Crystal, Symmetry, Case, Functional, Remark, Result
TaNb2N3, P-6m2, "neutral N interstitial, 24-atom cell", AM05, doubtful, "near-Fermi-level density of states (DOS, window half-width ≈ 0.4 eV) 0.210 states/eV per atom"
Sc4GeTe7, "P-3m1, #164", "As substitutional on Te (As_{Te}) (site 4 of 4), substitution level 1/21", DFT-LDA, -, computed largest Eg near the Fermi energy 0.351 eV; computed ε(lowest unoccupied) − ε(highest occupied) 0.000 eV
HfTi2N3, "I4/mmm, #139", "(110)-oriented surface, 8.7 Å thick layer", GGA-PBE, -, work function 2.42 eV
zinc blende TiC, "F-43m, #216", "N substitutional on C (N_{C}), 25% N doping", DFT-LDA, -, computed largest Eg near the Fermi energy 0.316 eV; computed ε(lowest unoccupied) − ε(highest occupied) 0.000 eV